Simulation summary

HgCd2S3 (#9) / r2SCAN meta-GGA / cell volume per atom 25.6 Å³ per atom
MgPt2 (#227) / r2SCAN meta-GGA / calculated energy band gap 0.00 eV
Sc3TaN4 (#194), (10-12) slab / r2SCAN meta-GGA / surface energy per unit area 2.36 J/m^2
ordered In0.5Ga1.5O3 (#8) / r2SCANh / cell volume per atom 11.3 Å³ per atom
MnGaSbO5 (#55), (011) slab / r2SCAN+U / E_vac − E_VBM 6.47 eV
Pd3Sn4 (#12) / DFT (PBEsol) / magnetization M 0.00 μB per atom
Zr5Sb3S (#193) / r2SCAN meta-GGA / mean interband contribution to Im ε between 800 and 2500 nm 38.9 / mean absorption cross section per unit volume of a small sphere in water at wavelengths from 700 to 1350 nm 4.4 μm² per μm³ / mean absorption cross section per unit volume of a small sphere in water at wavelengths from 400 to 700 nm 17.4 μm² per μm³
ZnAl4As4S (#160) / r2SCAN meta-GGA / bulk modulus B 75 GPa
Ta3VO8 (#8) / r2SCAN meta-GGA / bulk modulus B 155 GPa
HfTaSe (P4/nmm) / optB86b-vdW / magnetization M 0.00 μB per atom
GaSiP (#44) / r2SCAN+rVV10 / E_form -0.30 eV/atom
Mo3Cr2MnB4 (#6) / r2SCAN meta-GGA / volumetric mass density 7.96 g/cm³ / energy above the convex hull of competing phases 34 meV atom⁻¹ / cohesion energy 5.59 eV/atom / electronic density of states at the Fermi level N(EF) 0.48 per eV per atom
ordered Mg0.5Zn0.5S (#33) / DD-r2SCANH with spin-orbit coupling / energy by which the lowest direct gap exceeds the band gap with the DD-r2SCANH functional 0.00 eV
Si5Te6 (#166) / Ziman's formula (on r2SCAN's electron-phonon coupling, with PBEsol's spin-orbit correction) / (1/ρ)(dρ/dT) of the phonon-limited resistivity at 300 K in r2SCAN with any SOC correction 0.356 % per K
Ni2SiO4 (Fd-3m) / Meep, on r2SCAN+U with the gap of HSE06 / extinction ratio of the wire-grid polariser at a wavelength of 193 nm 13.7 dB / wire-grid transmission for the passed polarisation at 193 nm 47 %
ordered Ba0.8Sr0.2O (#87) / HSE06 hybrid DFT / calculated minimum direct energy gap 3.47 eV / calculated band-gap energy (incl. SOC) 3.43 eV / volumetric mass density 5.85 g/cm³ / energy above the convex hull of competing phases 14 meV atom⁻¹
Co3C (Pnma) / r2SCAN meta-GGA / highest magnetic moment on any atom 1.38 Bohr magnetons / magnetization 1.27 T / abs(P(EF)) 60 % / energy by which FM order is favored over the best competing order 43 meV per magnetic atom
Ba3Sn2P4 (#14) / HSE06 hybrid DFT / calculated energy band gap 1.34 eV
MgCu2-type HfMo2 / r2SCAN meta-GGA / bulk modulus B 205 GPa
Mn3FeSi4 (#146) / r2SCAN meta-GGA / modulus of rigidity (G) 113 GPa / elastic modulus (E) 282 GPa
FeSiB (#12) / time-dependent r2SCAN / main peak position of the TDDFT energy-loss function 23.0 eV
SrLaMnSbO6 (#7) / HSE06 hybrid DFT / calculated minimum direct energy gap 3.25 eV
ordered Ta0.625Nb0.375 (#123) / r2SCAN meta-GGA / calculated energy band gap 0.00 eV
MgP2 (P63/mmc), no spin / optB86b-vdW / volumetric mass density 2.76 g/cm³ / electronic density of states at the Fermi level N(EF) 0.471 per eV per atom
MnNiSb2 (#164) / r2SCAN+DMFT at 600 K with a fixed double counting, paramagnetic, with an assumed rate for phonons / dc resistivity ρ at T = 600 K (DMFT) 90 micro-ohm cm / Seebeck coefficient S of the paramagnetic phase at T = 600 K from DMFT -10 μV K⁻¹
Hf4InC2 (#63) / r2SCAN meta-GGA / electrical resistivity due to phonon scattering at 300 K in the direction of highest conductivity, calculated with r²SCAN 22.28 micro-ohm cm
Cu3NbTe3S (#160) / Boltzmann equation in r2SCAN / fractional contribution of intermode tunnelling to κph at T = 300 K from the phonon Boltzmann equation in r2SCAN 0.79 % / ratio of largest to smallest principal lattice thermal conductivity at 300 K from the phonon Boltzmann equation at the r²SCAN level 1.00 / r2SCAN BTE phonon thermal conductivity κph in the direction of poorest heat conduction at 300 K 5.48 W/m-K / mode-averaged phonon linewidth normalized by frequency at 300 K with the r2SCAN meta-GGA 1.5 % / avg. lattice thermal conductivity (LTC) at 300 K with the r2SCAN meta-GGA 5.5 W/m-K
SrPrCuGaO5 (#9) / HSE06 hybrid DFT (remark: 4f levels left out) / calculated energy band gap 3.07 eV
iron dititanate (FeTi2O5) (#63) / Boltzmann equation in the hybrid HSE06 (remark: without scattering by spins) / max/min LTC anisotropy at 300 K (DFT-HSE06 + BTE) 1.17 / lowest principal lattice thermal conductivity (LTC) at 300 K from an HSE06 phonon BTE calculation 6.82 W/m-K / HSE06 lattice thermal conductivity κ_lat at 300 K, averaged over x, y and z 7.25 W/m-K
InAl2P3 (#9) / Boltzmann equation in r2SCAN / fractional contribution of intermode tunnelling to κph at T = 300 K from the phonon Boltzmann equation in r2SCAN 0.00 % / ratio of largest to smallest principal lattice thermal conductivity at 300 K from the phonon Boltzmann equation at the r²SCAN level 1.21 / r2SCAN BTE phonon thermal conductivity κph in the direction of poorest heat conduction at 300 K 21.69 W/m-K / r2SCAN Boltzmann-equation mean phonon linewidth relative to frequency at 300 K 0.50 % / avg. lattice thermal conductivity (LTC) at 300 K with the r2SCAN meta-GGA 24.39 W/m-K
Hf3Te2 (I4/mmm), (001) surface / r2SCAN+rVV10 / work function 4.09 eV
sulvanite Cu3NbTe4 / DD-r2SCANH with spin-orbit coupling / calculated energy band gap 1.50 eV